Crystal, System, Theory, Remark, Result
a-SiO2 with OH coverage of 4.1 nm⁻², "C atom (in a molecule with no bond to the surface; bonded to 3 C and Ru; one of 3 alike) of intact adsorbed (2,4-dimethylpentadienyl)(ethylcyclopentadienyl)ruthenium, adsorbate coverage of 0.69 per nm²", PBEsol ΔSCF on r2SCAN+rVV10 geometries, "its lab check passed, but had no case like this; one small patch, and a learned potential made the glass; the surface is metastable, as it has a lower form", binding energy Eb of the carbon 1s level with respect to the vacuum level of the surface without adsorbates (calibrated to one measured line) 290.49 eV
bare Ru(0001), "C atom (in C2H6N; bonded to 3 H and N; one of 4 alike) of the adsorbed product of the step Ti(NMe2)3* → Ti(NMe2)2* + NMe2* (earlier: Ti(NMe2)4 dissociates at its bond to NMe2), coverage 0.99 per nm²", RPBE ΔSCF on r2SCAN+rVV10 geometries, "its lab check passed, but had no case like this; the product may have lower forms", "C 1s binding energy (referenced to the Fermi level, calibrated to one measured line) 285.34 eV"